Crystal; Functional; Specific interface energy γi [J m⁻²]
nickel monoboride/zinc oxide (0001) interface; r²SCAN; 1.22
titanium nitride/AlGaSb2 (001) interface; r²SCAN; 1.60
Ti2AlN/diamond (111) interface; r²SCAN; 1.05
Y3Si5/InAlP2 (110) interface; r²SCAN; -0.10
titanium nitride/InGaP2 (001) interface; r²SCAN; 1.52
CoSi2 on Si(110), with segregated Er; r²SCAN; 0.62
PdGa/boron phosphide (001) interface; r²SCAN; 1.44
calcium monosilicide/aluminum antimonide (110) interface; r²SCAN; -0.12